Simulation summary

compound & space group & case & method & work function [eV] \\
\hline
Ni2PdP & No. 63 & (021) slab, spin-restricted & DFT (r2SCAN) & 4.79 \\
L12 Cu3Au & Pm-3m & (111) surface & DFT (r2SCAN) & 4.89 \\
Ti2NbSi & No. 86 & (210) slab & DFT (r2SCAN) & 4.08 \\
LaMnRhSi2 & No. 119 & (001) slab & DFT (r2SCAN) & 1.96 \\
Y3Os & No. 62 & (010) slab & DFT (r2SCAN) & 2.72 \\
Zr4InC3 & P63/mmc & (10-10) surface & DFT (r2SCAN) & 3.56 \\
HfTa2B4 & No. 71 & (100) slab & DFT (r2SCAN) & 4.05 \\
RhCu8 & I4/mmm & (301) surface & DFT-PBEsol & 4.99 \\